Simulation summary

YCo₂B₂ in I4/mmm | r²SCAN+rVV10 | photon-energy span of the hyperbolic band: 0.00 eV | C*_ab: 9 | L* value: 74 | color coordinate a*: 2 | b* color value (+ yellow, − blue): 9 | lowest principal plasma energy: 3.94 eV